formula  system  functional  remark  result
wurtzite GaN with Sr on 4.17% of the cation sites and Sn on 4.17% of the cation sites  stress-free, one quasi-random Ga44Sr2Sn2N48 cell, single domain  HSE06  the same calculation in r2SCAN+rVV10 missed its lab check  d33 3.2 pm/V; d31 -1.6 pm/V; d15 -3.5 pm/V; substrate-clamped piezoelectric response d33,f along c 2.30 pm/V
Zn-doped polar orthorhombic ZrO2 (Pca2₁) with Zn on 6.25% of cation sites and charge-compensating vacancies on 3.12% of O sites  zero stress, single Zr30Zn2O62 SQS, single domain, axis 1 ∥ long axis, axis 3 ∥ P (fluorite reference)  LDA  not checked against measurements  d33 -2.3 pm/V; d31 3.5 pm/V; d32 -3.8 pm/V; d15 2.6 pm/V; d24 16.3 pm/V; substrate-clamped piezoelectric response d33,f along c -2.56 pm/V
Be and Sn co-doped wurtzite AlN (4.17% and 4.17% of cation sites, respectively)  no applied stress, one SQS realization with cell contents Al44Be2Sn2N48, uniformly poled (one domain)  HSE06  the same calculation in r2SCAN+rVV10 missed its lab check  d33 5.3 pm/V; d31 -2.2 pm/V; d15 -2.6 pm/V; substrate-clamped piezoelectric response d33,f along c 4.07 pm/V
polar orthorhombic (Pca21) HfO2 with Al on 6.25% of the cation sites, Sc on 6.25% of the cation sites and compensating vacancies on 3.12% of the O sites  stress-free, one quasi-random Hf28Al2Sc2O62 cell, single domain, axis 1 the long one and 3 along the polarization as counted from fluorite  LDA  not checked against measurements; the polar phase is strongly distorted; uncertain, as one strain is very soft; functionals disagree widely  d33 0.5 pm/V
scandium-doped wurtzite AlN (8.33% of cation sites)  no applied stress, one SQS realization with cell contents Al44Sc4N48, uniformly poled (one domain)  r2SCAN+rVV10  -  d33 7.4 pm/V; d31 -2.9 pm/V; d15 -2.6 pm/V; substrate-clamped piezoelectric response d33,f along c 5.30 pm/V
wurtzite GaN with Sc on 25% of the cation sites, with the dopants filling whole columns along c  stress-free, Ga36Sc12N48 cell, single domain  LDA  the same calculation in r2SCAN+rVV10 missed its lab check  d33 7.8 pm/V; d31 -3.3 pm/V; d15 -3.8 pm/V; substrate-clamped piezoelectric response d33,f along c 5.02 pm/V
polar orthorhombic (space group No. 29) Hf0.5Zr0.5O2 with Y on 6.25% of cation sites, compensating V_O on 1.56% and uncompensated V_O on 3.12% of O sites  zero stress, single Hf15Zr15Y2O61 SQS, single domain, axis 1 ∥ long axis, axis 3 ∥ P (fluorite reference)  HSE06  not checked against measurements  d33 -2.3 pm/V; d31 -2.6 pm/V; d32 -1.8 pm/V; d15 -3.3 pm/V; d24 6.4 pm/V; substrate-clamped piezoelectric response d33,f along c -3.62 pm/V
polar orthorhombic (Pca21) Hf0.5Zr0.5O2 with Ta on 6.25% of the cation sites and N on 3.12% of the anion sites  stress-free, one quasi-random Hf15Zr15Ta2O62N2 cell, single domain, axis 1 the long one and 3 along the polarization as counted from fluorite  HSE06  not checked against measurements  d33 -1.3 pm/V; d31 -4.8 pm/V; d32 -1.9 pm/V; d15 -4.5 pm/V; d24 6.5 pm/V; substrate-clamped piezoelectric response d33,f along c -3.14 pm/V
Zn and Hf co-doped wurtzite Al0.67Sc0.33N (4.17% and 4.17% of cation sites, respectively)  no applied stress, one SQS realization with cell contents Al28Sc16Hf2Zn2N48, uniformly poled (one domain)  r2SCAN  the same calculation in r2SCAN+rVV10 missed its lab check  d33 25.3 pm/V; d31 -9.1 pm/V; d15 -2.4 pm/V; substrate-clamped piezoelectric response d33,f along c 13.06 pm/V
orthorhombic Pca2_1 ZrO2 with Al and Y on 6.25% and 6.25% of the cation sites and compensating V_O on 3.12% of the O sites  zero stress, single Zr28Al2Y2O62 SQS, single domain, axis 1 ∥ long axis, axis 3 ∥ P (fluorite reference)  LDA  not checked against measurements; a more distorted form of the stress-free polar phase is lower  d33 -5.8 pm/V; d31 -1.0 pm/V; d32 -1.9 pm/V; d15 -2.3 pm/V; d24 11.7 pm/V; substrate-clamped piezoelectric response d33,f along c -6.72 pm/V
polar orthorhombic (Pca21) HfO2 with La on 12.5% of the cation sites and Nb on 12.5% of the cation sites  zero stress, single Hf24La4Nb4O64 SQS, single domain, axis 1 ∥ long axis, axis 3 ∥ P (fluorite reference)  LDA  not checked against measurements  d33 -8.1 pm/V; d31 -3.3 pm/V; d32 0.8 pm/V; d15 -2.7 pm/V; d24 11.4 pm/V; substrate-clamped piezoelectric response d33,f along c -8.74 pm/V
wurtzite AlN with B on 4.17% of the cation sites and Y on 4.17% of the cation sites  stress-free, one quasi-random Al44B2Y2N48 cell, single domain  r2SCAN+rVV10  this method missed its lab check  d33 5.7 pm/V; d31 -2.4 pm/V; d15 -2.8 pm/V; substrate-clamped piezoelectric response d33,f along c 4.21 pm/V
polar orthorhombic (Pca21) ZrO2 with Gd on 6.25% of the cation sites and Nb on 6.25% of the cation sites  zero stress, single Zr28Gd2Nb2O64 SQS, single domain, axis 1 ∥ long axis, axis 3 ∥ P (fluorite reference)  r2SCAN  not checked against measurements  d33 -2.2 pm/V; d31 -5.2 pm/V; d32 -3.0 pm/V; d15 -4.3 pm/V; d24 10.0 pm/V; substrate-clamped piezoelectric response d33,f along c -4.58 pm/V
Pca2₁ ZrO2 with 12.5% Ga on cation sites and 6.25% F on anion sites  zero stress, single Zr28Ga4O60F4 SQS, single domain, axis 1 ∥ long axis, axis 3 ∥ P (fluorite reference)  LDA  not checked against measurements; uncertain, as one strain is very soft; functionals disagree widely  d33 -1.8 pm/V
orthorhombic Pca2_1 ZrO2 with La and Gd on 3.12% and 3.12% of the cation sites and compensating V_O on 1.56% of the O sites  zero stress, single Zr30LaGdO63 SQS, single domain, axis 1 ∥ long axis, axis 3 ∥ P (fluorite reference)  r2SCAN+rVV10  not checked against measurements  d33 -3.2 pm/V; d31 -1.7 pm/V; d32 -4.1 pm/V; d15 -2.8 pm/V; d24 8.2 pm/V; substrate-clamped piezoelectric response d33,f along c -5.07 pm/V
polar orthorhombic (Pca21) HfO2 with Sn on 12.5% of the cation sites  zero stress, single Hf28Sn4O64 SQS, single domain, axis 1 ∥ long axis, axis 3 ∥ P (fluorite reference)  r2SCAN  not checked against measurements  d33 -3.8 pm/V; d31 -12.2 pm/V; d32 -0.7 pm/V; d15 -7.0 pm/V; d24 3.8 pm/V; substrate-clamped piezoelectric response d33,f along c -5.64 pm/V
Ca and Hf co-doped wurtzite AlN (16.7% and 16.7% of cation sites, respectively)  no applied stress, one SQS realization with cell contents Al32Ca8Hf8N48, uniformly poled (one domain)  r2SCAN+rVV10  this method missed its lab check  d33 13.7 pm/V; d31 -5.7 pm/V; d15 -3.9 pm/V; substrate-clamped piezoelectric response d33,f along c 7.77 pm/V
Li and Si co-doped wurtzite AlN (4.17% and 8.33% of cation sites, respectively)  no applied stress, one SQS realization with cell contents Al42Si4Li2N48, uniformly poled (one domain)  LDA  the same calculation in r2SCAN+rVV10 missed its lab check  d33 6.0 pm/V; d31 -2.5 pm/V; d15 -3.1 pm/V; substrate-clamped piezoelectric response d33,f along c 4.52 pm/V
gadolinium-doped wurtzite GaN (33.3% of cation sites)  no applied stress, one SQS realization with cell contents Ga32Gd16N48, uniformly poled (one domain)  r2SCAN+rVV10  this method missed its lab check  d33 14.1 pm/V; d31 -6.7 pm/V; d15 -6.9 pm/V; substrate-clamped piezoelectric response d33,f along c 7.08 pm/V
wurtzite BeO with Mg on 4.17% of the cation sites  stress-free, one quasi-random Be46Mg2O48 cell, single domain  LDA  not checked against measurements  d33 1.8 pm/V; d31 -0.9 pm/V; d15 -1.1 pm/V; substrate-clamped piezoelectric response d33,f along c 1.36 pm/V
strontium-doped wurtzite Zn0.67Mg0.33O (4.17% of cation sites)  no applied stress, one SQS realization with cell contents Zn30Mg16Sr2O48, uniformly poled (one domain)  PBEsol  the same calculation in r2SCAN+rVV10 missed its lab check  d33 17.5 pm/V; d31 -7.9 pm/V; d15 -11.9 pm/V; substrate-clamped piezoelectric response d33,f along c 8.41 pm/V
GaN (wurtzite, P6_3mc)  stress-free, single domain  r2SCAN+rVV10  not checked against measurements  d33 2.6 pm/V; d31 -1.4 pm/V; d15 -3.2 pm/V; substrate-clamped piezoelectric response d33,f along c 1.96 pm/V
wurtzite Zn0.67Mg0.33O with Be on 16.7% of the cation sites  stress-free, one quasi-random Zn24Mg16Be8O48 cell, single domain  r2SCAN  the same calculation in r2SCAN+rVV10 missed its lab check  d33 12.3 pm/V; d31 -5.6 pm/V; d15 -7.9 pm/V; substrate-clamped piezoelectric response d33,f along c 6.52 pm/V
gadolinium-doped wurtzite GaN (25% of cation sites)  no applied stress, one SQS realization with cell contents Ga36Gd12N48, uniformly poled (one domain)  PBEsol  the same calculation in r2SCAN+rVV10 missed its lab check  d33 10.5 pm/V; d31 -4.8 pm/V; d15 -5.3 pm/V; substrate-clamped piezoelectric response d33,f along c 6.06 pm/V
hexagonal wurtzite AlN containing indium on 16.7% of cation sites, arranged as whole columns along [0001]  Al40In8N48 supercell, cell relaxed to zero stress, no domain walls  PBEsol  the same calculation in r2SCAN+rVV10 missed its lab check  d33 5.9 pm/V; d31 -2.6 pm/V; d15 -3.8 pm/V; substrate-clamped piezoelectric response d33,f along c 4.33 pm/V
wurtzite AlN with Cr on 16.7% of the cation sites  stress-free, one quasi-random Al40Cr8N48 cell, single domain  r2SCAN+rVV10  this method missed its lab check; the gap is narrow, which makes responses unsure; uncertain, as one strain is very soft  d33 8.9 pm/V; d31 -3.3 pm/V; d15 -1.5 pm/V
Mg and Si co-doped wurtzite GaN (4.17% and 4.17% of cation sites, respectively)  no applied stress, one SQS realization with cell contents Ga44Mg2Si2N48, uniformly poled (one domain)  PBEsol  the same calculation in r2SCAN+rVV10 missed its lab check  d33 2.8 pm/V; d31 -1.5 pm/V; d15 -3.3 pm/V; substrate-clamped piezoelectric response d33,f along c 2.09 pm/V
lanthanum-doped wurtzite Ga0.75Sc0.25N (2.08% of cation sites)  no applied stress, one SQS realization with cell contents Ga35Sc12LaN48, uniformly poled (one domain)  PBEsol  the same calculation in r2SCAN+rVV10 missed its lab check  d33 10.1 pm/V; d31 -4.1 pm/V; d15 -4.3 pm/V; substrate-clamped piezoelectric response d33,f along c 6.33 pm/V
beryllium-doped wurtzite ZnO (33.3% of cation sites)  no applied stress, one SQS realization with cell contents Zn32Be16O48, uniformly poled (one domain)  PBEsol  the same calculation in r2SCAN+rVV10 missed its lab check  d33 7.1 pm/V; d31 -3.7 pm/V; d15 -6.7 pm/V; substrate-clamped piezoelectric response d33,f along c 3.93 pm/V
Bi-doped polar orthorhombic HfO2 (Pca2₁) with Bi on 12.5% of cation sites and charge-compensating vacancies on 3.12% of O sites  zero stress, single Hf28Bi4O62 SQS, single domain, axis 1 ∥ long axis, axis 3 ∥ P (fluorite reference)  HSE06  not checked against measurements  d33 -2.4 pm/V; d31 -8.7 pm/V; d32 -0.9 pm/V; d15 -9.8 pm/V; d24 5.0 pm/V; substrate-clamped piezoelectric response d33,f along c -4.49 pm/V
wurtzite AlN with Zn on 18.8% of the cation sites and compensating vacancies on 6.25% of the N sites  no applied stress, one SQS realization with cell contents Al39Zn9N45, uniformly poled (one domain)  r2SCAN  the same calculation in r2SCAN+rVV10 missed its lab check  d33 6.0 pm/V; d31 -2.4 pm/V; d15 -3.0 pm/V; substrate-clamped piezoelectric response d33,f along c 4.43 pm/V
wurtzite GaN alloyed with Sc at 33.3% of cation sites, where Sc-containing and Sc-free basal cation planes alternate  Ga32Sc16N48 supercell, cell relaxed to zero stress, no domain walls  r2SCAN+rVV10  this method missed its lab check  d33 8.1 pm/V; d31 -3.4 pm/V; d15 -4.5 pm/V; substrate-clamped piezoelectric response d33,f along c 5.00 pm/V